According to DFT-r2SCAN, CdBi<sub>4</sub> (P2<sub>1</sub>/c, no. 14) has a shear modulus μ of 7 GPa and a Young's modulus of elasticity of 19 GPa.